DFT results

trigonal PtAg2O2 (No. 164), face: (0 0 1)
functional: r2SCAN, with faces that a learned potential relaxed and DFT didn't
formation energy of a 5 nm particle, from slabs that a learned potential relaxed and DFT didn't: -0.172 eV per atom

cubic Rh3HfB (No. 221)
functional: r2SCAN+rVV10
net moment: 0.00 μB/atom

(001)-oriented tetragonal Th2COF2 surface (No. 115)
functional: r2SCAN+rVV10
ionisation energy by the slab's functional: 3.91 eV
electron affinity by the slab's functional: 2.07 eV

+1%-strained F–Si(O)–CH2–Si–CH3 dimer configuration
functional: GGA-PBE
strain and crowding energy: 1.11 eV per dimer

tetragonal BaLi2GeSe4 (No. 121)
functional: r2SCAN+rVV10
density: 4.41 g/cm³
energy above competing phases: -27 meV/atom
cohesive energy: 3.88 eV/atom
measured: density = 4.431 g/cm³ (tetragonal, calculated from X-ray cell)

GaInP2 on Ga3InAs4 at +0% strain, cation first
functional: our DFT code (LDA)
remark: positive if it keeps its carrier in the second material
valence band offset: 0.208 eV
conduction band offset: 0.525 eV

delafossite CuLaO2
functional: HSE06
calculated least direct gap: 3.94 eV

orthorhombic NiNbSi (No. 62)
functional: r²SCAN
calculated band gap: 0.00 eV

niobium-doped WSe2 with a dopant concentration of 10^20.5 cm⁻³, annealed at 800 °C after growth at 1100 °C, an anion share of 0.5 and a hydrogen partial pressure of 10^−1.5 bar
functional: VASP (PBEsol with hybrid band edges)
log10 of the holes per cm³: 20.50
acceptor level: 0.139 eV
log10 of the solubility per cm³: 20.87
supersaturation: -0.234 eV

monoclinic VCrO5 (No. 8)
functional: r²SCAN
largest atomic moment: 0.72 μB
magnetisation: 0.00 T
lead of parallel spins over the best other order: -1 meV per magnetic atom

20-micron zincblende GaN film with a doping level of 2 x 10^15 cm^-3
functional: VASP (mBJ)
breakdown voltage: 2860 V
electrons' drift velocity at breakdown: 1.05 10⁷ cm/s
holes' ionisation threshold: 4.04 eV

trigonal Ni3Sr2 (No. 164)
functional: GGA-PBE
density: 4.58 g/cm³
energy above competing phases: -72 meV/atom
cohesive energy: 3.60 eV/atom
states at Fermi level: 0.82 per eV per atom

hexagonal ZnKP (No. 187), gap: HSE06, wavelength: 589, thickness: 500
functional: an independent-particle absorption spectrum (r2SCAN, shifted to HSE06's gap)
calculated height of the onset of absorption above the band gap: 0.14 eV
refractive index at 589 nm: 2.97
birefringence at 589 nm: 1.030

orthorhombic RbVO4H2 (No. 43)
functional: r²SCAN
density: 2.85 g/cm³
energy above competing phases: 20 meV/atom
cohesive energy: 4.64 eV/atom

Na2Eu2Ir (P-3m1)
functional: r2SCAN+rVV10
density: 5.00 g/cm³
energy above competing phases: 145 meV/atom
cohesive energy: 3.04 eV/atom
states at Fermi level: 1.08 per eV per atom

hexagonal ordered Ni2Ge0.5Si0.5 (No. 174)
functional: r²SCAN
net moment: 0.00 μB/atom